Simulation summary

r2SCAN gives γ-molybdenum monocarbide (space group P6̄m2) a r2SCAN electron-phonon resistivity at 300 K in the lowest-resistivity direction of 7.80 μΩ·cm, a resistivity anisotropy ρ_max/ρ_min (r2SCAN) of 1.30, a phonon-limited resistivity at 77 K from the Ziman formula (r2SCAN) of 0.33 μΩ·cm, a temperature coefficient of the phonon-limited resistivity at 300 K in r2SCAN of 0.542 % per K, a Drude relaxation time at 300 K (r2SCAN) of 33.3 fs and a ħω_p (r²SCAN) of 4.17 eV.

at 0 K, r²SCAN gives monoclinic Ag1 As1 O2 (space group C2) a largest linear electro-optic coefficient at constant strain of 1.13 pm/V, a maximum clamped electro-optic figure of merit n³r/ε (ε along the field) of 0.87 pm/V and a largest product of refractive index cubed and clamped Pockels coefficient of 9.5 pm/V.

r2SCAN predicts that HoRuSi2 (space group P21/m) has a London magnetic penetration depth of the defect-free crystal (r2SCAN plus any SOC correction) of 62 nm, a r2SCAN superconducting coherence length in the clean limit, including any spin-orbit correction of 773 nm, a r2SCAN λ⟨ω²⟩ with spin-orbit correction where applied of 278 meV² and a logarithmic average phonon frequency ω_log in r2SCAN, including any spin-orbit correction of 17.4 meV.

r²SCAN+D4 predicts that C6H2F4 (space group P21/c) has a bulk modulus K of 10 GPa.

perturbation theory (r²SCAN) predicts that orthorhombic Ga1 Sc1 Te3 (space group Cmc2₁) has an ε_inf specified in the AMSET settings of 9.9.

anisotropic Eliashberg theory in r²SCAN gives Sc2BiO (space group P4/nmm) an anisotropic Migdal–Eliashberg critical temperature Tc calculated with r²SCAN of 0.2 K.

r2SCAN gives orthorhombic Hf1 N1 Zr1 (space group Pmn2₁) a theoretical energy band gap of 0.00 eV.

r²SCAN, with independent particles predicts that cubic As (arsenic) (space group Im3̄m) has a film extinction coefficient at 193 nm of 2.29 and a thin-film refractive index (n) at λ = 193 nm of 0.73.

Boltzmann equation in r²SCAN+rVV10, with Mg's mass set to 112.4 gives cubic ordered Mg₀.₂₅Cd₀.₇₅Se (space group P4̄3m) (temperature: 300, grain: 20, mass of: Mg, mass: 112.4) a κl,avg (T = 300 K, grain size 20 nm, BTE/r2SCAN, mass of one species altered) of 1.62 W/m·K.

PBEsol predicts that CuSbS3 (space group R-3) (carriers: holes, per-atom: 0.05) has a superconducting Tc at 0.05 holes/atom of 0.0 K, an anisotropic Tc at a doping of 0.05 holes per atom of 0.0 K, an electron-phonon coupling constant λ at a doping of 0.05 holes per atom of 0.20 and a ħω_log at a doping level of 0.05 holes per atom of 13.5 meV.

HSE06 gives CaCrO4 (space group I41/amd) a theoretical direct band gap of 3.70 eV.

r2SCAN gives Ba2NbO4 (space group I4/mmm) an rms electron velocity at the Fermi level of 4.00 10⁵ m/s, an unscreened plasma frequency along a of 3.35 eV, an ωp,b of 3.35 eV and a plasma frequency along the c axis of 0.49 eV.